Within RPBE, Pb diffusion in fcc Rh (bulk) (remark: the same calculation in r2SCAN missed its lab check) is found to have a substitutional Pb energy relative to the most stable Pb site there of 0.00 eV and an E(Pb_Rh + V_Rh pair) − E(most stable Pb state there) of 1.20 eV.